Simulation summary

1. amorphous HfO2, reaction Hf-O + H2 → Hf-H + H-O of one molecule with one Hf-O bond, at one 2 Å bond picked as typical, with the attacked Hf bonded to 5 O, and the leaving O to 4 Hf at angles of 102°, 108° and 123° to the bond: PBE0-D3(BJ) on r2SCAN+rVV10 geometries (remark: barely checked against measurements; a learned potential made the glass; other bonds change too; probably about 0.2 eV too low, to judge by coupled cluster on molecules; the search is unsure in glasses with a metal; includes the molecule's move from another atom, where it may react more easily; the attacked bond doesn't fully break; a higher saddle may lie on the way) reaction barrier measured from the molecule's most stable state beside the bond 0.64 eV
2. Ru(0001), with a quarter layer of O in hcp hollows (2×2), C atom (in CF; bonded to F, and to 3 Ru of the surface) of reacted CF2 (split into CF (on Ru) and F (on Ru)), coverage 0.99 per nm²: r2SCAN+rVV10 (remark: other products may be lower) r(C-F) 1.31 Å, minimum C–Ru bond distance to the substrate 1.98 Å, maximum C–Ru bond distance to the substrate 2.02 Å, height relative to the topmost heavy atom of the surface before adsorption 0.2 Å